Calculated properties

Formula  Symmetry  Case  Theory  Remark  Result
Y2ScAsN4  Pmm2, #25  under an applied pressure of 4 GPa  HSEsol  doubtful: the step to a band edge, which was taken from another method's bands, may not hold here  calculated smallest direct gap 0.811 eV
Si7C  P3m1, #156  -1.6% uniaxial deformation along [11-20]  PW91  -  calculated band gap 0.00 eV
GeSi4C  Cm, #8  -  MS2  doubtful: it includes the strain energy of another functional's geometry  energy of formation 0.21 eV per atom
CrTi2N3  P-3m1, #164  -  MACE-MPA-0 (machine-learned potential)  -  volume 9.1 Å³ per atom
InGa2As3  I-4m2  +2.4% biaxial strain in the (001) plane  DFT (PBE)  -  energy relative to the unstrained cell 7.448 meV/atom; mean in-plane stress, positive in tension 1.951 GPa
ZnSiN2 (zinc silicon nitride)  R-3m, #166  [0001], [11-20] shear strain component = +1.8%  DFT-LDA  doubtful  hole mass (harmonic mean over directions) 0.653 m_e
TaW6Mo  R-3m, #166  -  rev-vdW-DF2  -  density of states within about 0.2 eV of the Fermi level 0.400 states/eV per atom
ordered NiIn0.5Al0.5  P4/mmm, #123  -  DFT (PBE)  -  lowest optical phonon at the zone centre (negative if imaginary) 58.57 cm⁻¹